Calculated properties

With harmonic transition-state theory on rev-vdW-DF2, we obtain for the dissociation step Rh(CH2CHCH2)3(ad) → Rh(CH2CHCH2)2(ad) + CH2CHCH2(ad) on Rh(111) precovered with 1.9 × 10¹⁴ CH2CHCH2/cm² (periodic surface cell of 1.57 square nanometres) (remark: this method missed its lab check on clean surfaces' barriers; the barrier may be far too high, as the path may not begin at the reactant's lowest pose; DFT didn't follow the whole path; may be too fast, as any rise to the separated fragments isn't counted) a log10 of the forward rate constant in s⁻¹ (200 °C) of 4.7, a log10 of the forward rate constant in s⁻¹ (300 °C) of 6.2 and a log10 of the forward rate constant in s⁻¹ (400 °C) of 7.2.

With harmonic transition-state theory on rev-vdW-DF2, we obtain for the reaction N2H4* → 2 NH2* on Ru(0001) precovered with 1.3 chd per nm² (1.59 nm² cell, chd: 1,3-cyclohexadiene) (remark: this method missed its lab check on clean surfaces' barriers; the search may have missed a lower arrangement of the layer) a log10 of the forward rate constant in s⁻¹ (200 °C) of 10.4, a log10 of the forward rate constant in s⁻¹ (300 °C) of 10.9, a log10 of the forward rate constant in s⁻¹ (400 °C) of 11.3 and a log10 of the backward rate constant in s⁻¹ (300 °C, per site at unit coverages) of -5.4.

Calculations on the elementary step AlH(CH3)Cl* → AlH(CH3)* + Cl* on the Al/Cu-terminated θ-CuAl2(101) surface with harmonic transition-state theory on rev-vdW-DF2 (remark: this method missed its lab check on barriers) yield a log10 of the forward rate constant in s⁻¹ (200 °C) of 11.4, a log10 of the forward rate constant in s⁻¹ (300 °C) of 11.7, a log10 of the forward rate constant in s⁻¹ (400 °C) of 11.9, a log10 of the backward rate constant in s⁻¹ (300 °C, per site at unit coverages) of 11.4 and a log10 of the reaction probability per collision from the gas (300 °C) of 0.0.

With harmonic transition-state theory on rev-vdW-DF2, we obtain for conversion of surface-bound cyclo[C(CH)CCCHCH(O)] to cyclo[C(CH)CCCCH(O)] by O adatoms, with OH* as co-product, on Ir(100) (remark: this method missed its lab check on barriers) a log10 of the forward rate constant in s⁻¹ (200 °C, per site at unit coverages) of -1.6, a log10 of the forward rate constant in s⁻¹ (300 °C, per site at unit coverages) of 0.9, a log10 of the forward rate constant in s⁻¹ (400 °C, per site at unit coverages) of 2.7 and a log10 of the backward rate constant in s⁻¹ (300 °C, per site at unit coverages) of 4.2.

Calculations on Si2H6* dissociation to 2 SiH3* on Mo(110) pre-covered with 3.6 Br atoms/nm² (periodic surface cell of 1.12 square nanometres) with harmonic transition-state theory on optB88-vdW//rev-vdW-DF2 (remark: the same calculation in rev-vdW-DF2 missed its lab check on clean surfaces' barriers; an adsorbate has partly split; it may split as it lands; the barrier may be far too high, as the path may not begin at the reactant's lowest pose; only an estimate, as no saddle converged) yield a log10 of the forward rate constant in s⁻¹ (200 °C) of 8.8, a log10 of the forward rate constant in s⁻¹ (300 °C) of 9.5 and a log10 of the forward rate constant in s⁻¹ (400 °C) of 10.0.

With harmonic transition-state theory on RPBE//rev-vdW-DF2, we obtain for the reaction Ni(acac)2* → Ni(acac)* + acac* on Ni/Si-terminated NiSi(111) precovered with 2.6 H per nm² (1.54 nm² cell, acac: acetylacetonate) (remark: the layer rearranges into a higher form than its reference, and a lower one may exist; the path may rise further; only an estimate, as no saddle converged; may be too fast, as any rise to the separated fragments isn't counted; DFT didn't follow the whole path; the reactant is unbound in this method, so this means little) a log10 of the forward rate constant in s⁻¹ (200 °C) of 2.7, a log10 of the forward rate constant in s⁻¹ (300 °C) of 4.2 and a log10 of the forward rate constant in s⁻¹ (400 °C) of 5.3.

Calculations on the reaction CH3CH(CH3)NCHCNC(CH3)CH3* → CH3CH(CH2)NCHCNC(CH3)CH3* + H* on Co/Si-terminated CoSi2(110) with harmonic transition-state theory on RPBE//rev-vdW-DF2 yield a log10 of the forward rate constant in s⁻¹ (200 °C) of 2.1, a log10 of the forward rate constant in s⁻¹ (300 °C) of 3.9, a log10 of the forward rate constant in s⁻¹ (400 °C) of 5.1 and a log10 of the backward rate constant in s⁻¹ (300 °C, per site at unit coverages) of 3.1.

With harmonic transition-state theory on r2SCAN+rVV10//rev-vdW-DF2, we obtain for the reaction Mo(PF3)6* → Mo(PF3)5* + PF3* on Si-terminated tetragonal MoSi2(112) precovered with 1.2 N(CH3)2 per nm² (1.65 nm² cell) (remark: the same calculation in rev-vdW-DF2 missed its lab check on clean surfaces' barriers; may be too fast, as any rise to the separated fragments isn't counted) a log10 of the forward rate constant in s⁻¹ (200 °C) of -2.3, a log10 of the forward rate constant in s⁻¹ (300 °C) of 0.4, a log10 of the forward rate constant in s⁻¹ (400 °C) of 2.4 and a log10 of the reaction probability per collision from the gas (300 °C, if the layer doesn't block it) of -11.4.